| Formula | Case | Functional | Remark | Result |
|---|---|---|---|---|
| Mg substituting for Al at the (211) twin boundary in θ-CuAl2 | one solute atom per 0.74 nm² | DFT (r2SCAN) | not checked against measurements | free-surface minus interface segregation energy per solute atom (Rice-Wang, negative = embrittling), with the most stable site on either fracture surface -0.11 eV; solute-induced change in work of separation, with the solute at its most stable site on either fracture surface -0.02 J/m²; solute segregation energy to the free surface of CuAl2, substitutional bulk reference, most favourable site on either fracture surface (negative favours segregation) -0.41 eV |
| B interstitial at the Al-terminated θ-CuAl2(001)–N-terminated WC-type TaN(0001) coincidence interphase boundary | one solute atom per 1.08 nm², matched at 3:15 surface cells, rotated by 15°, TaN strained by 0.1% and -3.7% | DFT (r2SCAN) | this method missed its lab check; an idealized interface, with no sites tried inside the TaN; may depend strongly on the coverage; the conductor would break within itself first; the fracture surfaces are metastable | solute-induced change in the work of separation per solute atom in the Rice-Wang model, solute on the TaN side after fracture (negative = embrittling) -2.35 eV; W_sep(segregated) − W_sep(clean) per unit area, solute on the TaN fracture surface -0.35 J/m² |
| Mn at a Ni site of the [-111] Σ7 (321) symmetric tilt grain boundary in NiAl with the CsCl structure | one solute atom per 0.92 nm² | DFT (PBEsol) | not checked against measurements | free-surface minus interface segregation energy per solute atom (Rice-Wang, negative = embrittling), with the most stable site on either fracture surface 0.15 eV |
| interstitial O at the metastable form of the coincidence interface of IrAl(110) with O-terminated α-quartz SiO2(0001) | one solute atom per 1.27 nm², matched at 10:6 surface cells, rotated by 0°, SiO2 strained by 1.4% and -0.6% | RPBE | the same calculation in r2SCAN missed its lab check; an idealized interface, with no sites tried inside the SiO2; the partner has distorted; the clean interface may be only metastable; the conductor would break within itself first; the fracture surfaces are metastable; the bare oxygen-rich face may have a lower form | solute-induced change in the work of separation per solute atom in the Rice-Wang model, solute on the IrAl side after fracture (negative = embrittling) -2.42 eV |
| Mo on the Al site at the Σ11 (113)[1-10] symmetric tilt grain boundary in L1_2 Al3Sc | one solute atom per 1.11 nm² | RPBE | not checked against measurements | free-surface minus interface segregation energy per solute atom (Rice-Wang, negative = embrittling), with the solute at its as-cleaved surface site 0.73 eV |
| Ru at the coincidence interface of Mo(110) with Ru(0001) | one solute atom per 1.05 nm², matched at 15:16 surface cells, rotated by 24.7°, Ru strained by 3% and 0.9% | DFT (PBEsol) | the same calculation in r2SCAN missed its lab check; an idealized interface, with no sites tried inside the Ru | free-surface minus interface segregation energy per solute atom (Rice-Wang, negative = embrittling), with the solute on the Ru fracture surface 1.24 eV |
| hcp Ru (20-21)[1-210] symmetric tilt grain boundary containing F | one solute atom per 0.72 nm² | DFT (r2SCAN) | only its sign was checked against measurements; the host has moments that may be an artifact | free-surface minus interface segregation energy per solute atom (Rice-Wang, negative = embrittling), with the most stable site on either fracture surface -3.69 eV; solute-induced change in work of separation, with the solute at its most stable site on either fracture surface -0.82 J/m² |
| interstitial N at the metastable form of the coincidence interface of NiAl(110) with N-terminated wurtzite AlN(000-1) | one solute atom per 0.93 nm², matched at 8:11 surface cells, rotated by 12.4°, AlN strained by 3.7% and -2.7% | RPBE | the same calculation in r2SCAN missed its lab check; an idealized interface, with no sites tried inside the AlN; the clean interface may be only metastable; may depend strongly on the coverage; the conductor would break within itself first; the fracture surfaces are metastable | solute-induced change in the work of separation per solute atom in the Rice-Wang model, solute on the NiAl side after fracture (negative = embrittling) -0.42 eV |
| titanium substituting for silicon at the Σ5 (210)[001] symmetric tilt grain boundary in fluorite NiSi2 | one solute atom per 1.30 nm² | DFT (r2SCAN) | not checked against measurements; the fracture surfaces are metastable; the cut leaves faces that lie above the crystal's plain ones | free-surface minus interface segregation energy per solute atom (Rice-Wang, negative = embrittling), with the solute at its as-cleaved surface site 1.27 eV; segregation-induced change in ideal work of fracture per unit area, solute staying at its as-cleaved site 0.16 J/m²; surface segregation energy from a substitutional site in bulk NiSi2, solute left at its as-cleaved site (negative if bound) 0.55 eV |
| Al substituting for Si at the coincidence interface of tetragonal MoSi2(110) with Si-terminated 3C-SiC(111) | one solute atom per 0.71 nm², matched at 4:9 surface cells, rotated by 0.1°, SiC strained by -2% and -2.3% | DFT (r2SCAN) | this method missed its lab check; an idealized interface, with no sites tried inside the SiC; includes a transfer of charge that parted faces wouldn't have | solute-induced change in the work of separation per solute atom in the Rice-Wang model, solute on the SiC side after fracture (negative = embrittling) 0.01 eV; W_sep(segregated) − W_sep(clean) per unit area, solute on the SiC fracture surface 0.00 J/m² |
| Mg at the Ir/β-Si3N4 coincidence phase boundary, (111) plane of Ir against (0001) plane of β-Si3N4 | one solute atom per 1.60 nm², matched at 25:3 surface cells, rotated by 30°, Si3N4 strained by 3.2% and 3.2% | RPBE | the same calculation in r2SCAN missed its lab check; an idealized interface, with no sites tried inside the Si3N4; the fracture surfaces are metastable | free-surface minus interface segregation energy per solute atom (Rice-Wang, negative = embrittling), with the solute on the Ir fracture surface 0.56 eV |
| Ta substituting for Si at the coincidence interface of Si-terminated CoSi2(111) with Ta-terminated WC-type TaN(0001) | one solute atom per 0.86 nm², matched at 7:12 surface cells, rotated by 10.9°, TaN strained by -2.2% and -2.2% | DFT (PBEsol) | the same calculation in r2SCAN missed its lab check; an idealized interface, with no sites tried inside the TaN; the conductor would break within itself first | solute-induced change in the work of separation per solute atom in the Rice-Wang model, solute on the CoSi2 side after fracture (negative = embrittling) 0.24 eV |
| interstitial F at the coincidence interface of Al3Sc(111) with N-terminated wurtzite AlN(000-1) | one solute atom per 1.16 nm², matched at 4:13 surface cells, rotated by 13.9°, AlN strained by 3.2% and 3.2% | DFT (PBEsol) | the same calculation in r2SCAN missed its lab check; an idealized interface, with no sites tried inside the AlN; the conductor would break within itself first; the fracture surfaces are metastable | solute-induced change in the work of separation per solute atom in the Rice-Wang model, solute on the Al3Sc side after fracture (negative = embrittling) -0.90 eV |
| silver at the coincidence interface joining Mo(110) to a graphene bilayer | one solute atom per 1.12 nm², matched at 16:22 surface cells, rotated by 6.2°, graphene strained by -0.1% and -2.6% | r²SCAN+rVV10 | the same calculation in r2SCAN missed its lab check; an idealized interface, with no sites tried inside the graphene | Rice-Wang work-of-separation change ΔW_sep per segregated atom ending up on the exposed graphene (positive if strengthening) 2.26 eV; change in the ideal work of separation per unit area, solute on the graphene side of the fracture 0.32 J/m² |
| Cl at the Cu(111)/W(110) coincidence interface | one solute atom per 1.11 nm², matched at 10:8 surface cells, rotated by 5.3°, W strained by -0.3% and -2.3% | RPBE | the same calculation in r2SCAN missed its lab check; an idealized interface, with no sites tried inside the W; the conductor would break within itself first | free-surface minus interface segregation energy per solute atom (Rice-Wang, negative = embrittling), with the solute on the Cu fracture surface -3.16 eV |
| Sb impurity at the bcc-Mo Σ13(431)[-111] STGB | one solute atom per 1.01 nm² | DFT (PBEsol) | only its sign in r2SCAN was checked against measurements | free-surface minus interface segregation energy per solute atom (Rice-Wang, negative = embrittling), with the solute at its as-cleaved surface site -1.85 eV |